At the rev-vdW-DF2 level, the band of the antisymmetric Ge-H stretch of GeH3 bonded to Si (one mode per cell) at the reacting site after the step GeH4(g) → GeH3* + H* (at two bonded surface atoms (bare Si and bare Si)) on otherwise H-covered Si(110) (1.3 nm² cell) (remark: not checked against measurements; the product may have lower forms) shows an out-of-plane IR intensity per cell of 0.2 km/mol.